Simulation summary

compound  symmetry  method  result
sodium protactinium sulfide (Na₃PaS₄)  P2/c, monoclinic  r²SCAN  density of states effective mass for electrons 13 mₑ; electron effective density of states (Nc) at 300 K 1.1e+21 per cm³; energy separation between the two lowest conduction bands 0.00 eV; mh 2.7 mₑ; effective hole mass for density of states calculations 5.1 mₑ; effective density of states in the valence band at 300 K 2.9e+20 per cm³
Ba4PbF10  I4/mmm  r²SCAN  density of states effective mass for electrons 1.1 mₑ; electron effective density of states (Nc) at 300 K 2.9e+19 per cm³; energy separation between the two lowest conduction bands 1.55 eV; mh 5.6 mₑ; effective hole mass for density of states calculations 4.9 mₑ; effective density of states in the valence band at 300 K 2.7e+20 per cm³
C-type RhP₃O₉  Cc, monoclinic  r²SCAN  density of states effective mass for electrons 8.2 mₑ; electron effective density of states (Nc) at 300 K 5.9e+20 per cm³; energy separation between the two lowest conduction bands 0.00 eV; mh 8.1 mₑ; effective hole mass for density of states calculations 9.1 mₑ; effective density of states in the valence band at 300 K 6.9e+20 per cm³
calcium europium zirconium oxide (Ca₃EuZr₄O₁₂)  Pm, monoclinic  r²SCAN  density of states effective mass for electrons 0.64 mₑ; electron effective density of states (Nc) at 300 K 1.3e+19 per cm³; separation between the lowest conduction band and the next one of the same spin 0.04 eV; energy separation to the opposite-spin conduction band minimum 0.08 eV; effective hole mass for density of states calculations 38 mₑ; effective density of states in the valence band at 300 K 5.9e+21 per cm³
lithium yttrium molybdenum oxide (LiYMo₂O₈)  P1̄, triclinic  r²SCAN  density of states effective mass for electrons 17 mₑ; electron effective density of states (Nc) at 300 K 1.7e+21 per cm³; energy separation between the two lowest conduction bands 0.00 eV; mh 6.1 mₑ; effective hole mass for density of states calculations 11 mₑ; effective density of states in the valence band at 300 K 8.6e+20 per cm³
strontium thulium neptunium oxide (SrTmNpO₆)  P3̄1c, trigonal  r²SCAN  density of states effective mass for electrons 32 mₑ; electron effective density of states (Nc) at 300 K 4.6e+21 per cm³; energy separation between the two lowest conduction bands 0.00 eV; mh 4.9 mₑ; effective hole mass for density of states calculations 7.6 mₑ; effective density of states in the valence band at 300 K 5.3e+20 per cm³
gadolinium tungsten oxide (Gd₂W₂O₉)  Pbcn, orthorhombic  r²SCAN  density of states effective mass for electrons 4.6 mₑ; electron effective density of states (Nc) at 300 K 2.5e+20 per cm³; separation between the lowest conduction band and the next one of the same spin 0.00 eV; mh 2.6 mₑ; effective hole mass for density of states calculations 6.5 mₑ; effective density of states in the valence band at 300 K 4.2e+20 per cm³
lithium cadmium indium fluoride (LiCdInF₆)  P4₂nm, tetragonal  r²SCAN  density of states effective mass for electrons 0.54 mₑ; electron effective density of states (Nc) at 300 K 1e+19 per cm³; energy separation between the two lowest conduction bands 1.40 eV; mh 2.6 mₑ; effective hole mass for density of states calculations 18 mₑ; effective density of states in the valence band at 300 K 1.9e+21 per cm³
SrCo₂(AsO₄)₂  P1̄, triclinic  r2SCAN+U  density of states effective mass for electrons 0.47 mₑ; electron effective density of states (Nc) at 300 K 8.2e+18 per cm³; separation between the lowest conduction band and the next one of the same spin 0.17 eV; effective hole mass for density of states calculations 18 mₑ; effective density of states in the valence band at 300 K 1.9e+21 per cm³; valence-band separation Ev1 − Ev2 within the VBM spin channel 0.01 eV
barium bismuth arsenide (Ba₃BiAs)  P2₁/c, monoclinic  r2SCAN+rVV10  density of states effective mass for electrons 0.26 mₑ; electron effective density of states (Nc) at 300 K 3.2e+18 per cm³; energy separation between the two lowest conduction bands 0.26 eV; mh 1.9 mₑ; effective hole mass for density of states calculations 5.2 mₑ; effective density of states in the valence band at 300 K 3e+20 per cm³
strontium vanadium oxide (SrV₂O₆)  C2/c, monoclinic  r²SCAN  density of states effective mass for electrons 5.7 mₑ; electron effective density of states (Nc) at 300 K 3.4e+20 per cm³; energy separation between the two lowest conduction bands 0.00 eV; mh 11 mₑ; effective hole mass for density of states calculations 14 mₑ; effective density of states in the valence band at 300 K 1.3e+21 per cm³
rubidium sodium plutonium bromide (RbNaPuBr₆)  P3̄1c, trigonal  r2SCAN+rVV10  density of states effective mass for electrons 13 mₑ; electron effective density of states (Nc) at 300 K 1.2e+21 per cm³; separation between the lowest conduction band and the next one of the same spin 0.00 eV; energy separation to the opposite-spin conduction band minimum 1.13 eV; mh 5.9 mₑ; effective hole mass for density of states calculations 3.3 mₑ